compound, symmetry, theory, remark, result
bismuth scandium selenide (BiScSe3), "Fddd, #70", r2SCAN+rVV10, -, magnetization M 0.0 Bohr magnetons per atom
Sc3HfFe2Co2Sn4, "Pm, #6", r²SCAN, the magnetic order is undecided, maximum local magnetic moment 2.65 μB; saturation magnetization 0.00 T; absolute spin polarisation at the Fermi level 0.00 %; energy advantage of parallel spin alignment over the best alternative arrangement -48 meV per magnetic atom